DFT results

Task: estimate the r2SCAN result for rhombohedral CoNi3P8 (R-3, no. 148).
Answer: E_f -0.41 eV/atom

Q: What does r2SCAN+rVV10 give for LiTlBa2Mg4Mo2O8(PO4)4 (R3)?
A: The E_f is -2.63 eV/atom.

Task: estimate the r2SCAN result for trigonal Pt3Te8 (P-3m1, no. 164).
Answer: E_f -0.27 eV/atom

Task: estimate the PBEsol result for orthorhombic Zr5TiGeN2Te (Pmmn, no. 59).
Answer: E_f -1.25 eV/atom

Q: What does r2SCAN give for hexagonal NdNiAl (P-62m, no. 189)?
A: The E_f is -0.51 eV/atom.

Q: What does HSE06 give for TmAlO3 (Pnma)?
A: The E_f is -3.51 eV/atom.

Q: What does r2SCAN give for rhombohedral Gd15BiO24 (R3, no. 146)?
A: The E_f is -3.46 eV/atom.

Q: What does r2SCAN give for triclinic AuIn3O6 (P-1, no. 2)?
A: The E_f is -1.40 eV/atom.

Task: estimate the r2SCAN result for monoclinic K16BiV15O48 (Pm, no. 6).
Answer: E_f -2.45 eV/atom

Task: estimate the r2SCAN result for rhombohedral La3B3N (R3m, no. 160).
Answer: E_f -0.73 eV/atom

Q: What does r2SCAN give for rhombohedral Sc2ZrTlP2S2 (R-3m, no. 166)?
A: The E_f is -1.60 eV/atom.

Q: What does HSEsol give for orthorhombic ZnIn2F6 (Pnma, no. 62)?
A: The E_f is -2.38 eV/atom.